Simulation summary

When a Ga atom (bonded to 3 O and 1 H; to 4 O without the defect; 1.60 Å from the defect) at an O vacancy holding one H (charge +1; as H on metal; the missing O was bonded to 3 Ga; nearest metals Ga at 1.6 Å, Ga at 2.2 Å, Ga at 2.7 Å, Zn at 3.2 Å and Ga at 3.5 Å) in amorphous gallium-zinc oxide (2:1 Ga:Zn) is calculated with r2SCAN meta-GGA (remark: such values missed their lab check; a learned potential made the glass), the quadrupole coupling C_Q of ⁷¹Ga is 20.6 MHz and the field-gradient asymmetry η is 0.58. When a Ga atom (bonded to 5 O; 4.00 Å from the defect) at interstitial H (charge -1; as H on metal; nearest metals Ga at 1.6 Å, Ga at 2.1 Å, In at 2.9 Å, Ga at 3.0 Å and Ga at 3.0 Å) in amorphous indium-gallium oxide (1:5 In:Ga) is calculated with LAK on r²SCAN geometries (remark: such values missed their lab check; a learned potential made the glass; usually not the lowest form at this charge), the quadrupole coupling C_Q of ⁷¹Ga is -24.1 MHz. When a Ga atom (bonded to 4 O; 3.94 Å from the defect) at interstitial H (charge -1; as H on metal; nearest metals Zn at 1.7 Å, Ga at 1.7 Å, Zn at 2.5 Å, Ga at 2.9 Å and Ga at 3.1 Å) in amorphous gallium-zinc oxide (5:1 Ga:Zn) is calculated with LAK on r²SCAN geometries (remark: such values missed their lab check; a learned potential made the glass; usually not the lowest form at this charge), the quadrupole coupling C_Q of ⁷¹Ga is -17.1 MHz. When a Ga atom (bonded to 4 O; 2.55 Å from the defect) at interstitial H (charge -1; as a hydroxyl; nearest metals Ga at 2.6 Å, Ga at 2.7 Å, In at 2.9 Å, Ga at 3.0 Å and Ga at 3.4 Å) in amorphous InGaZnO4 is calculated with r2SCAN meta-GGA (remark: such values missed their lab check; a learned potential made the glass; metals trap two of the electrons, and in HSE06 such forms are almost never as stable as charge +1; includes a lasting rearrangement of the glass; the sign means little, as η is near 1), the quadrupole coupling C_Q of ⁷¹Ga is 24.6 MHz and the field-gradient asymmetry η is 0.90. We ran r2SCAN meta-GGA on a Ga atom (bonded to 5 O; 3.50 Å from the defect) at an O vacancy holding one H (charge +1; as H on metal; the missing O was bonded to 2 In and 2 Ga; nearest metals Ga at 1.9 Å, In at 2.1 Å, In at 2.3 Å, Ga at 2.5 Å and Ga at 3.7 Å) in amorphous indium-gallium oxide (1:2 In:Ga) (remark: such values missed their lab check; a learned potential made the glass; the structure isn't a minimum in HSE06) and found that its quadrupole coupling C_Q of ⁷¹Ga is -16.1 MHz and its field-gradient asymmetry η is 0.81. When a Ga atom (bonded to 4 O at 1.81 to 1.90 Å) (the highest in coupling of 3 such) in amorphous gallium-zinc oxide (1:1 Ga:Zn) (sample 3, generated by quenching, no defect introduced) is calculated with r2SCAN meta-GGA (remark: such values missed their lab check; a learned potential made the glass), the quadrupole coupling C_Q of ⁷¹Ga is 22.9 MHz and the field-gradient asymmetry η is 0.46.